First-principles data

We ran RPBE on interstitial O at the asymmetric Σ51 (1 $\bar{4}$ 0)/($\bar{1}$0 $\bar{2}$ 7) GB (48.9°) in bcc Mo (site ranked 23 of 121 from the most stable by a learned potential, 0.81 solute atoms per nm²) (remark: not checked against measurements) and found that its impurity segregation energy from the most stable site in the molybdenum bulk (negative if the impurity is bound) is -2.10 eV.

When $\mathrm{C_{i}}$ in ordered Ga$_{0.125}$Al$_{0.875}$N (Cm) (an ordered alloy) is calculated with HSE06 (remark: a lower state may be missing; this method missed its lab check on levels), the zero-phonon transition energy for hole capture by the q = 0 defect is 2.83 eV, the lattice reorganization energy λ (h⁺ capture, initial q = 0) is 1.20 eV, the luminescence peak if a centre of charge 0 captures a hole radiatively is 1.63 eV and the photoluminescence linewidth at 300 K for recombination of a valence-band hole with the defect in charge state 0 is 0.84 eV.

When Ga-substituted SiGe (F-43m, 0.926% Ga occupancy on the Si site, 2.2×10²⁰ cm⁻³) (ordered alloy, periodic array of neutral dopants, at the undoped r2SCAN lattice, no spin-orbit coupling) is calculated with LAK on r²SCAN geometries (remark: not checked against measurements), the CBM-referenced L-valley energy of the dopant-free host is 0.451 eV and the L-valley energy relative to the conduction band edge (doped minus undoped) is 0.000 eV.

We ran ωB97M-V//ωB97X-D3(BJ) on gaseous Ga(SH) (name: (sulfanyl)gallium) and found that its Ga 4p character of the excess-electron orbital in the relaxed anion is 96 % and its root-mean-square radius of the excess electron's orbital at the optimized anion geometry is 2.6 Å.

We ran r2SCAN on wurtzite-type AlN with lutetium substituted on 8.33% of the cation sites (stress-free, one quasi-random Al44Lu4N48 cell, uniform polarization reversal through the layered hexagonal structure) (remark: not checked against measurements) and found that its ferroelectric switching barrier is 214.0 meV per formula unit, its energy difference between the reversed and initial states at fixed dopant positions is 0.3 meV per formula unit and its spontaneous polarisation along c, taken as half the switched charge is 128.0 μC/cm2.

When Ga on Zn's site next to Zn on Ga's site in InGaZnO4 (P2/m) (Ga and Zn ordered in rows, charge +1, spin 1/2, about C1 symmetry, nucleus: Ga with 5 O at 1.88 to 2.01 Å, 1.95 Å from the atom with the most spin) is calculated with HSE06, the ⁶⁹Ga nuclear quadrupole coupling eQV_zz/h is 23.3 MHz, the η$_{Q}$ is 0.06, the atomic spin population (Voronoi partitioning) is -0.011 electrons, the local s-channel spin population (PAW-sphere projection) is -0.004 electrons, the integrated p spin density inside the atomic PAW sphere is -0.009 electrons and the N$_{d}$↑ − N$_{d}$↓ in the atom's PAW sphere is -0.002 electrons.

We ran r²SCAN+rVV10 on a 4-layer stack of InSe in AbbA CaaC AccA CbbC stacking (sites lettered from the bottom, anions in capitals) and found that its van der Waals gap between the facing atomic planes of layers 1 and 2 from the bottom is 3.120 Å, its van der Waals gap between the facing atomic planes of layers 2 and 3 from the bottom is 3.160 Å and its van der Waals gap between the facing atomic planes of layers 3 and 4 from the bottom is 3.120 Å.

We ran transition-state theory on r²SCAN on r²SCAN+rVV10 geometries on one N2 molecule in a-Al$_{2}$SiO$_{5}$ (remark: not checked against measurements; a learned potential made the glass; uncertain by an order of magnitude or more; a real film may be far more permeable; in some cells a lower path may be missing, or the top is approximate, as no saddle converged) and found that its log10 P (P in mol m⁻¹ s⁻¹ Pa⁻¹, dilute gas, 25 °C, median of 5 cells) is -71.0, its log10 P (P in mol m⁻¹ s⁻¹ Pa⁻¹, dilute gas, 200 °C, median of 5 cells) is -50.6, its log10 P (P in mol m⁻¹ s⁻¹ Pa⁻¹, dilute gas, 400 °C, median of 5 cells) is -40.2 and its log10 P (P in mol m⁻¹ s⁻¹ Pa⁻¹, dilute gas, 900 °C, median of 5 cells) is -29.6.

We ran r²SCAN on HSE06 geometries on the $\mathrm{V_{C}}$-$\mathrm{V_{C}}$ complex in 4H-silicon carbide (P6$_{3}$mc) (4H polytype, charge +1, spin 1/2, on the hexagonal site of C and the quasi-cubic site of C, about Cs symmetry, nucleus: Si with 2 C at 2.02 to 2.03 Å and 3 Si at 2.38 to 2.64 Å, 2.62 Å from the atom with the most spin) (remark: the isotropic part lacks core polarization) and found that its isotropic ²⁹Si hyperfine parameter A$_{iso}$ is 89.7 MHz and its anisotropic part b of the silicon-29 hyperfine interaction (where A∥ = a + 2b) is -9.06 MHz.

When the band of the up-and-down vibration of H bonded to three Ru (one mode per cell) at the reacting site before the step Cl* + H* → HCl (earlier: HCl dissociates at a bond to H) on bare Ru(0001) (1.0 nm² cell) is calculated with r²SCAN+rVV10 (remark: not checked against measurements), the infrared intensity per cell for polarization perpendicular to the surface is 0.2 km/mol.

We ran HSE06 on the $\mathrm{Mg_{Si}}$-$\mathrm{H_{i}}$ complex in quartz (silicon dioxide) (P3$_{2}$21) (charge 0, spin 1/2, about C1 symmetry, nucleus: H with 1 O at 0.97 Å, part of the defect, 2.61 Å from the atom with the most spin) and found that its ¹H principal hyperfine coupling constant (smallest in magnitude) is -1.46 MHz, its ¹H A-tensor principal component of second-largest magnitude is -2.79 MHz and its ¹H HFC A$_{zz}$ (principal value of largest magnitude) is 4.43 MHz.

When an O atom (bonded to 2 Ga and 1 Zn; 2.66 Å from the defect) at interstitial H (charge -1; as H on metal; nearest metals Ga at 1.7 Å, Ga at 1.7 Å, Ga at 2.8 Å, Ga at 3.1 Å and Zn at 3.3 Å) in amorphous In-Ga-Zn oxide (In:Ga:Zn = 2:1:1) is calculated with LAK on r²SCAN geometries (remark: such values missed their lab check; a learned potential made the glass; usually not the lowest form at this charge; the sign means little, as η is near 1), the ¹⁷O quadrupole coupling constant (C_Q) is -4.44 MHz.

When an ordered monolayer of the phosphonic acid C8H19O3P (R-PO(OH)2 → RPO3H* + ½ H2, R = octyl) on clean Ir(111) (3.93 molecules per nm², 1 per cell) is calculated with r²SCAN+rVV10 on rev-vdW-DF2 geometries (remark: not checked against measurements; a thicker slab probably binds a little more strongly), the reaction energy per molecule relative to the uncoated surface and gas-phase molecules (negative = favorable) is -2.16 eV.

When monoclinic β-Ga$_{2}$O$_{3}$ (C2/m) with 8.33% of the Ga atoms replaced by W (3.2×10²¹ cm⁻³) (periodic array of neutral dopants, site beside 6 O, at the undoped r2SCAN lattice, site symmetry m, no spin-orbit coupling) is calculated with TASK on r²SCAN geometries (remark: not checked against measurements), the magnetic moment per dopant atom is 3 Bohr magnetons, the μ(W) is 2.41 Bohr magnetons and the spin magnetic moment on the atoms coordinating W is 0.01 Bohr magnetons.

When Al(iPr-amd)I2(ads) on CoAl(110) (Al/Co surface plane) (iPr-amd: N,N'-diisopropylacetamidinate) is calculated with rev-vdW-DF2 (remark: this method missed its lab check on binding energies; an adsorbate has partly split), the harmonic-oscillator adsorption free energy at 10 Pa, 200 °C is -2.08 eV, the harmonic-oscillator adsorption free energy at 10 Pa, 300 °C is -1.77 eV and the harmonic-oscillator adsorption free energy at 10 Pa, 400 °C is -1.46 eV.

We ran PBEsol on a 3-atom Pt cluster on Si(111), with one H on each top Si atom (lowest form found, including any reaction with the surface) (remark: the same calculation in r2SCAN+rVV10 missed its lab check; it reacts with the surface, and a lower structure may well be missing; the program warned about an electronic state) and found that its binding energy per atom relative to free atoms (positive = bound) is 5.52 eV.

We ran scalar-relativistic r²SCAN on a pair of neutral Ne and As atoms in vacuum (lowest electronic state found, the interaction energy over the bare nuclei's repulsion) (remark: not checked against measurements) and found that its screening function of the repulsive pair potential at 0.45 Å is 0.0860, its screening function of the repulsive pair potential at 0.5 Å is 0.0705, its screening function of the repulsive pair potential at 0.6 Å is 0.0495, its screening function of the repulsive pair potential at 0.7 Å is 0.0351, its screening function of the repulsive pair potential at 0.8 Å is 0.0239 and its screening function of the repulsive pair potential at 0.9 Å is 0.0160.

We ran ωB97M-V//ωB97X-D3(BJ) on the gas-phase dissociation Nb(NtBu)(NEt2)⁺ (rearranged) → Nb(NEt2) + NtBu⁺ (rearranged) (remark: not checked against measurements) and found that its energy change on dissociation at 0 K is 5.74 eV.

When the reaction CH3C* → CH3* + C* on Si-terminated HfSi(210) (axes b < c < a) is calculated with harmonic transition-state theory on RPBE//rev-vdW-DF2, the lg(k$_{fwd}$/s⁻¹) at 200 °C is -7.3, the lg(k$_{fwd}$/s⁻¹) at 300 °C is -3.7 and the lg(k$_{fwd}$/s⁻¹) at 400 °C is -1.1.

We ran r²SCAN-D4//ωB97X-D3(BJ) on the bimolecular gas-phase exchange Ni(CH$_{2}$CHCH$_{2}$)$_{2}$ + Zn(C$_{2}$H$_{5}$)$_{2}$ → Ni(CH$_{2}$CHCH$_{2}$)(C$_{2}$H$_{5}$) + Zn(CH$_{2}$CHCH$_{2}$)(C$_{2}$H$_{5}$) (remark: not checked against measurements; the saddle lies below the separated products) and found that its H(TS) − H(separated reactants) at 298 K on the singlet (S = 0) surface is -9.4 kJ/mol.

When the gas-phase dissociative ionization e⁻ + WOCl4(OMe2) → WCl4(OMe2) + O⁺ + 2 e⁻ is calculated with r²SCAN-D4//ωB97X-D3(BJ) (remark: not checked against measurements), the reaction threshold energy from thermochemistry at 0 K is 19.98 eV.

When CsCl-type LuPd (Pm$\bar{3}$m) is calculated with TASK (remark: not checked against measurements), the total Fermi surface area, summed over both spins is 36.4 Å⁻², the mean Fermi velocity v$_{F}$ is 9.65 ×10⁵ m/s and the density of states at the Fermi level is 0.476 states/(eV atom).

We ran RPBE//r²SCAN+rVV10 on the reaction Sn(NMe2)2* + 2 F* → Sn vacancy + SnF2(NMe2)2(g) at a top Sn atom (originally bonded to 6 F) on SnF4(001) (1.65 nm² cell) (remark: not checked against measurements; a state may be metastable) and found that its energy change on desorption of the etch product is 0.90 eV.

When antipolar Pbca-ZrO$_{2}$ with 3.12% of the host cations replaced by magnesium and 1.56% of the oxygen sites left vacant to compensate (clamped to the polar phase's (111) plane at -1% biaxial strain, in its own lowest orientation, one quasi-random Zr31MgO63 cell) is calculated with r²SCAN+rVV10, the average Bader charge of Mg is 1.77 e, the average Bader charge of Zr is 2.69 e and the average Bader charge of O is -1.35 e.

We ran r²SCAN-D4//ωB97X-D3(BJ) on the electron-induced loss of a singly charged fluorine cation from gas-phase CHF$_{2}$Cl leaving neutral CHFCl and 2 free electrons and found that its reaction threshold energy from thermochemistry at 0 K is 22.42 eV.

When a random distribution of titanium vacancies in titanium trialuminide (I4/mmm) (D022 structure, 3.1 per 100 lattice sites, or 12% of the Ti sites) is calculated with r²SCAN on PBEsol geometries, the density of states at the Fermi level is 0.40 states/(eV atom).

When gaseous Ga(NHMe)3⁺ (doublet, cation of: tris(methylamido)gallium) is calculated with ωB97X-D3(BJ), the Hirshfeld charge of the gallium atom is 0.65 e, the least positive Hirshfeld charge on one methylamido ligand is -0.04 e, the most positive Hirshfeld charge on one methylamido ligand is 0.43 e, the Ga Hirshfeld spin population is 0.02, the lowest Hirshfeld spin population on one methylamido ligand is 0.03 and the highest Hirshfeld spin population on one methylamido ligand is 0.93.

When gas-phase IrCl(NH$_{2}$) fragmentation yielding IrCl and NH$_{2}$ is calculated with ωB97M-V//ωB97X-D3(BJ) (remark: not checked against measurements; a ground state's spin is unsure), the bond dissociation energy D_0 is 3.37 eV.

When $\mathrm{Ge_{N}}$ in wurtzite aluminum nitride (P6$_{3}$mc) (charge +1, spin 1, about Cs symmetry, nucleus: Al with 3 N at 1.84 to 1.87 Å and 1 Ge at 2.32 Å, 2.32 Å from the atom with the most spin, mean of 2 alike) is calculated with HSE06 (remark: the isotropic part lacks core polarization), the smallest-magnitude principal value of the ²⁷Al hyperfine tensor is 22.6 MHz, the intermediate-magnitude principal component of A(²⁷Al) is 23.2 MHz and the ²⁷Al principal hyperfine constant A$_{ii}$ (largest in magnitude) is 48.0 MHz.

When an O vacancy near the interface of amorphous HfO2 on amorphous InGaZn4O7 (1.8 Å into the amorphous InGaZn4O7 from interface 1, total charge +1, reaction: H in the O vacancy → the vacancy + H on a nearby anion) is calculated with r2SCAN (remark: one path at one site in one model; the products have a lower arrangement; only H's modes are counted; not checked against measurements), the ZPE correction to the forward barrier (H) is -0.065 eV, the zero-point energy correction to the forward activation energy, with deuterium is -0.046 eV, the ΔE$_{ZPE}$,rev (H) is -0.160 eV, the zero-point vibrational energy correction to the reverse activation barrier, deuterium isotope is -0.113 eV, the zero-point energy correction to the reaction energy, with hydrogen is 0.095 eV and the ZPE correction to ΔE$_{rxn}$ with D in place of H is 0.067 eV.

When the reaction NbCl5(g) + 11/2 Si2Cl6(g) + H2(g) → NbSi2(s) + 9 SiCl4(g) + 2 HCl(g) is calculated with optB88-vdW//rev-vdW-DF2 (remark: this method missed its lab check, putting depositions too far uphill), the reaction energy (electronic) is -0.05 eV, the Gibbs free energy of reaction at 200 °C and 1 bar partial pressure of each gas is -1.95 eV, the Gibbs free energy of reaction at 300 °C and 1 bar partial pressure of each gas is -2.31 eV and the Gibbs free energy of reaction at 400 °C and 1 bar partial pressure of each gas is -2.64 eV.

When $\mathrm{C_{Si}}$ in beta-silicon nitride (P6$_{3}$/m) is calculated with r2SCAN, the number of unpaired electrons in the +1 charge state is 1, the number of unpaired electrons in the 0 charge state is 0.0, the number of unpaired electrons in the -1 charge state is 1, the number of unpaired electrons in the -2 charge state is 0.0 and the on-site magnetic moment of C in the -1 charge state, integrated over the PAW sphere is 0.46 Bohr magnetons.